compound, case, method, remark, result
amorphous form of Ni55W45, nspin = 1, r2SCAN, not checked against measurements; a learned potential made the glass, material density 14.75 g cm⁻³; density of states at the Fermi level 0.85 states/(eV atom)
reaction HI* + O* → OH* + I* on Al-terminated γ-TiAl(110), -, rev-vdW-DF2, -, d(I–H) at the transition state for the bond being cleaved 1.71 angstrom; transition-state H–O distance for the bond being formed 1.58 angstrom; modulus of the imaginary harmonic frequency of the transition structure on a rigid slab 116 cm-1; q_Bader(ads) at the TS -1.61 e; zero-point energy contribution to the forward activation barrier -0.02 eV
"single Ti adatom on Si(111), with one CH3 on each top Si atom", adsorbed without reacting with the surface, rev-vdW-DF2, the same calculation in r2SCAN+rVV10 missed its lab check; an atom lies within the surface, single-atom adsorption strength relative to the gas-phase atom (higher = more strongly bound) 2.39 eV
gas-phase reaction BiH2(NH2) → BiH + NH3, -, transition-state theory on r²SCAN-D4//PBE0-D3(BJ), not checked against measurements; the products need a change of spin, lg(k∞/s⁻¹) at T = 200 °C -2.8; lg(k∞/s⁻¹) at T = 300 °C 0.0; lg(k∞/s⁻¹) at T = 400 °C 2.0
reaction AlH(N(CH3)2)2* → AlH(N(CH3)2)* + N(CH3)2* on Al-terminated RuAl(100), -, harmonic transition-state theory on rev-vdW-DF2, this method missed its lab check on barriers, "log10 k_f(200 °C) in s⁻¹ 0.0; log10 k_f(300 °C) in s⁻¹ 2.3; log10 k_f(400 °C) in s⁻¹ 4.0; log10 of the reverse rate constant in s⁻¹ at 300 °C, per site at unit coverages 9.3; log10 of the reaction probability per gas-surface collision at 300 °C 0.0"
CaF2-type NiSi2, Li dopant on a Ni site (Li_{Ni}), r2SCAN, not checked against measurements, triply degenerate eigenvalue of the elastic dipole tensor (> 0 for dilatation of the crystal) 4.6 eV
reduced-density amorphous InGaZnO4 (ρ = 5.24 g cm⁻³), "O atom (neighbours Ga at 1.81 Å (which has 4 O), Zn at 1.87 Å (3 O), Zn at 1.98 Å (4 O)), defect-free, melt-quenched sample 6", HSE06 ΔSCF on r²SCAN geometries, not checked against measurements; a learned potential made the glass, O 1s core-level binding energy shift relative to the O average in the defect-free film 0.24 eV
cuprite Cu2O, H dopant on an O site (H_{O}), r²SCAN with HSE06 band edges, "spin-orbit coupling matters here, and is left out; the carriers probably lie mostly on the host's atoms; this method missed its lab check", (+1/0) thermodynamic transition level above the valence band edge 1.14 eV; (+1/0) thermodynamic transition level below the conduction band edge 0.90 eV; (0/-1) thermodynamic transition level above the valence band edge 1.65 eV; (0/-1) thermodynamic transition level below the conduction band edge 0.38 eV